Simulation summary

1. interstitial H in a non-crystalline In-Ga-Zn mixed oxide (In:Ga:Zn = 1:1:4 by moles of metal): HISS (remark: a learned potential made the glass; not checked against measurements; some of its traps are shallow in r2SCAN, and may ionise in a larger cell) σ[ε(+1/-1)] over samples, each charge at its lowest-energy site 0.35 eV
2. H_i in a-In-Ga-O (In:Ga = 1:1): HSE06 (remark: a learned potential made the glass; not checked against measurements; the RPA puts such levels lower in energy) standard deviation σ over samples of the transition energy level ε(+1/-1), based on the energetically preferred site of each charge state, with q = -1 limited to hydride geometries 0.08 eV
3. an O vacancy in amorphous In-Ga-Zn oxide (In:Ga:Zn = 4:1:1): HSE06 (remark: a learned potential made the glass; not checked against measurements; the RPA puts such levels lower in energy; some of its traps are shallow in r2SCAN, and may ionise in a larger cell) σ[ε(+2/0)] over samples, each charge at its lowest-energy site 0.17 eV
4. interstitial H in amorphous In-Ga oxide (In:Ga = 1:5): r²SCAN (remark: a learned potential made the glass; not checked against measurements; the RPA puts such levels lower in energy) standard deviation σ over samples of the transition energy level ε(+1/-1), based on the energetically preferred site of each charge state, with q = -1 limited to hydride geometries 0.20 eV, σ[ε(+1/-1)] over samples, each charge at its lowest-energy site 0.18 eV